Calculated properties

According to r²SCAN, YCo2Ge2 (P4/nmm) has an average net Bader charge per Y atom of 1.74 e, an average net Bader charge per Co atom of -0.41 e and an average net Bader charge per Ge atom of -0.46 e.
According to r²SCAN, IrCoTa (No. 194) has an average net Bader charge per Ta atom of 1.51 e, an average net Bader charge per Co atom of -0.35 e and an average net Bader charge per Ir atom of -1.16 e.
At the r²SCAN level, AgPdCa (No. 74) shows an average net Bader charge per Ca atom of 1.35 e, an average net Bader charge per Pd atom of -0.85 e and an average net Bader charge per Ag atom of -0.50 e.
At the r2SCAN+U+rVV10 level, orthorhombic CuGeO3 (Pmma) shows an average net Bader charge per Cu atom of 1.27 e, an average net Bader charge per Ge atom of 2.47 e and an average net Bader charge per O atom of -1.25 e.
According to r2SCAN+U, MnSnO3 (R3c) has an average net Bader charge per Mn atom of 1.52 e, an average net Bader charge per Sn atom of 2.57 e and an average net Bader charge per O atom of -1.36 e.
According to r²SCAN, CsKNa2Li12Si4O16 (I4/m) has an average net Bader charge per Cs atom of 0.84 e, an average net Bader charge per K atom of 0.82 e, an average net Bader charge per Na atom of 0.88 e, an average net Bader charge per Li atom of 0.89 e, an average net Bader charge per Si atom of 3.29 e and an average net Bader charge per O atom of -1.71 e.
According to r²SCAN, ZrMoC2 (R-3m) has an average net Bader charge per Zr atom of 1.98 e, an average net Bader charge per Mo atom of 1.49 e and an average net Bader charge per C atom of -1.73 e.
At the r²SCAN level, CuCo8Sc3 (No. 160) shows an average net Bader charge per Sc atom of 1.50 e, an average net Bader charge per Co atom of -0.54 e and an average net Bader charge per Cu atom of -0.23 e.
At the r2SCAN+rVV10 level, C15H14F2N2O (No. 18) shows an average net Bader charge per C atom of 0.24 e, an average net Bader charge per H atom of 0.12 e, an average net Bader charge per O atom of -1.29 e, an average net Bader charge per N atom of -1.29 e and an average net Bader charge per F atom of -0.70 e.
At the r²SCAN level, Gd2BaO4 (No. 227) shows an average net Bader charge per Ba atom of 1.53 e, an average net Bader charge per Gd atom of 2.11 e and an average net Bader charge per O atom of -1.43 e.
According to r²SCAN, Co3Ti2Ge2 (No. 160) has an average net Bader charge per Ti atom of 1.40 e, an average net Bader charge per Co atom of -0.64 e and an average net Bader charge per Ge atom of -0.44 e.
According to r2SCAN+rVV10, SnZrF6 (No. 13) has an average net Bader charge per Zr atom of 2.90 e, an average net Bader charge per Sn atom of 1.69 e and an average net Bader charge per F atom of -0.77 e.
At the r²SCAN level, BaYb2Mo4O16 (C2/c) shows an average net Bader charge per Ba atom of 1.73 e, an average net Bader charge per Yb atom of 2.26 e, an average net Bader charge per Mo atom of 2.75 e and an average net Bader charge per O atom of -1.08 e.
At the r²SCAN level, Sc2PdGa2 (C2/m) shows an average net Bader charge per Sc atom of 1.57 e, an average net Bader charge per Pd atom of -1.40 e and an average net Bader charge per Ga atom of -0.87 e.
According to r2SCAN+rVV10, C16H24Mn3N22O10 (P-1) has an average net Bader charge per Mn atom of 1.57 e, an average net Bader charge per C atom of 0.51 e, an average net Bader charge per O atom of -1.27 e, an average net Bader charge per N atom of -0.43 e and an average net Bader charge per H atom of 0.39 e.
At the r²SCAN level, PdMgSc2 (No. 123) shows an average net Bader charge per Sc atom of 1.33 e, an average net Bader charge per Mg atom of -0.25 e and an average net Bader charge per Pd atom of -2.40 e.
According to r²SCAN, ZnRh2Ni2 (No. 12) has an average net Bader charge per Ni atom of 0.10 e, an average net Bader charge per Rh atom of -0.31 e and an average net Bader charge per Zn atom of 0.42 e.
According to r2SCAN+U, Fe5(PO4)4 (P-1) has an average net Bader charge per Fe atom of 1.73 e, an average net Bader charge per P atom of 3.89 e and an average net Bader charge per O atom of -1.51 e.
At the r²SCAN level, ZrCo6Ga5 (Cmmm) shows an average net Bader charge per Zr atom of 1.44 e, an average net Bader charge per Co atom of -0.41 e and an average net Bader charge per Ga atom of 0.20 e.
According to r²SCAN, BiPt4La (No. 216) has an average net Bader charge per La atom of 1.64 e, an average net Bader charge per Pt atom of -0.54 e and an average net Bader charge per Bi atom of 0.52 e.
According to r2SCAN+rVV10, C15H6F3NO6S (No. 2) has an average net Bader charge per C atom of 0.42 e, an average net Bader charge per H atom of 0.21 e, an average net Bader charge per O atom of -1.25 e, an average net Bader charge per N atom of -1.28 e, an average net Bader charge per S atom of 3.32 e and an average net Bader charge per F atom of -0.66 e.
At the r²SCAN level, BiTi3Te (No. 11) shows an average net Bader charge per Ti atom of 0.84 e, an average net Bader charge per Bi atom of -1.29 e and an average net Bader charge per Te atom of -1.25 e.
According to r2SCAN+rVV10, GeAs4Se7 (No. 164) has an average net Bader charge per Ge atom of 0.73 e, an average net Bader charge per As atom of 0.61 e and an average net Bader charge per Se atom of -0.45 e.
According to r²SCAN, ordered Hf2Se2.5S0.5 (No. 12) has an average net Bader charge per Hf atom of 1.87 e, an average net Bader charge per Se atom of -1.11 e and an average net Bader charge per S atom of -1.94 e.
According to r²SCAN, Fe8CrNb3 (No. 160) has an average net Bader charge per Nb atom of 0.90 e, an average net Bader charge per Cr atom of 0.48 e and an average net Bader charge per Fe atom of -0.40 e.
At the r²SCAN level, Ac2PH2Br (No. 164) shows an average net Bader charge per Ac atom of 1.96 e, an average net Bader charge per P atom of -1.77 e, an average net Bader charge per H atom of -0.68 e and an average net Bader charge per Br atom of -0.79 e.
According to r2SCAN+U, ZrCuLa2O6 (No. 11) has an average net Bader charge per La atom of 2.15 e, an average net Bader charge per Cu atom of 1.15 e, an average net Bader charge per Zr atom of 2.64 e and an average net Bader charge per O atom of -1.35 e.
At the r²SCAN level, Pd4Y3Ge6 (No. 11) shows an average net Bader charge per Y atom of 1.75 e, an average net Bader charge per Pd atom of -0.94 e and an average net Bader charge per Ge atom of -0.25 e.
At the r²SCAN level, TiNi2Ge (No. 225) shows an average net Bader charge per Ni atom of -0.52 e, an average net Bader charge per Ti atom of 1.39 e and an average net Bader charge per Ge atom of -0.36 e.
At the r2SCAN+rVV10 level, RbYNb6Cl18 (R3) shows an average net Bader charge per Rb atom of 0.89 e, an average net Bader charge per Y atom of 2.19 e, an average net Bader charge per Nb atom of 1.39 e and an average net Bader charge per Cl atom of -0.63 e.
According to r2SCAN+rVV10, ordered Mg0.5Cd0.5Se (No. 156) has an average net Bader charge per Mg atom of 1.67 e, an average net Bader charge per Cd atom of 0.80 e and an average net Bader charge per Se atom of -1.24 e.
According to r²SCAN, Sn2RuCa2 (No. 12) has an average net Bader charge per Ca atom of 1.37 e, an average net Bader charge per Ru atom of -1.02 e and an average net Bader charge per Sn atom of -0.86 e.